Simulation summary

Calculations on the Br_Se defect (next to 3 W) in TaWS2Se2 (space group R3m, No. 160) (1 out of 8) with TM (remark: doubtful: it includes the strain energy of another functional's geometry) yield a substitution energy of 0.93 eV.
With r²SCAN, we obtain for the Cl_F defect (site 3 of 4) in TlInTiF6 (space group Cm, No. 8) (1 out of 24) (remark: doubtful: the cell isn't fully relaxed) a substitution energy of 2.25 eV.
With r²SCAN, we obtain for Cl substituting for Se in a sheet of PtSSe (1 in 12) a substitution energy of 0.76 eV.
Calculations on Ge substituting for O (next to 2 Si) in Bi2Si3O9 (space group P63/m) (1 in 18) with HSE (remark: doubtful: the cell isn't fully relaxed) yield a substitution energy of 8.19 eV.